DFT results

LaNaS2 in R3m, in the LaInS2 lattice / SCAN0 / computed minimum vertical band gap: 4.918 eV
PtSeS in P2/m / optB88-vdW (remark: doubtful: the gap is so narrow that the bands may be crossed or inverted) / computed band gap: 0.1 eV
Y2Ir2Cu in Immm, in the Y2Ir2Ag lattice / LAK / electronic DOS in a window of about ±0.2 eV centered on the Fermi energy: 0.494 states/eV per atom
CsAlSeS in Ama2 / r²SCAN50 / volume: 36 Å³ per atom
Sr3BAsO3 in P63/mmc / PET-OMAD-S+D3(BJ) (machine-learned potential) / bulk modulus K: 61 GPa
In2H2I3Br in Fmm2 / MS1 / volume: 34 Å³ per atom
Mg4HgSe2Te3 in Imm2 / PBEsol+U / reciprocal of the direction-averaged inverse hole effective mass: 0.372 m₀
NaSrP in P-62m, in the NaBaP lattice / DFT-PBEsol / mean nearest-neighbour distance: 3.086 Å / mean distance between the strontium site and the 15 closest atoms: 3.642 Å